Calculated properties

- Hf8Fe3Ni in P422: r²SCAN lowest optical phonon at the zone centre (negative if imaginary) 70.20 cm⁻¹
- Rh2Sn3Pb in Fmm2: PET-OMat-S (machine-learned potential) lowest optical phonon at the zone centre (negative if imaginary) 66.03 cm⁻¹
- Ag3CoAl4 in P4/mmm: PBEsol lowest optical phonon at the zone centre (negative if imaginary) 51.03 cm⁻¹
- CaBaSe2 in R-3m: r²SCAN lowest optical phonon at the zone centre (negative if imaginary) 94.47 cm⁻¹, mean lattice thermal conductivity at 300 K 4.447 W/(m K), lattice thermal conductivity across the c axis at 300 K 4.474 W/(m K), lattice thermal conductivity along the c axis at 300 K 4.391 W/(m K), mean lattice thermal conductivity at 300 K with a single isotope of each element 4.591 W/(m K)